Q: What does r2SCAN+rVV10 give for MeCpPtMe3/Al(111) (clean surface) (molecular adsorbate, areal density 0.91 nm⁻²) (remark: at best metastable, as a reacted form is lower in r2SCAN+rVV10)?
A: The shortest adsorbate-surface H(ads)···Al(surf) contact (non-bonded) is 2.86 Å and the largest change in platinum-carbon bond length on adsorption is 0.019 Å.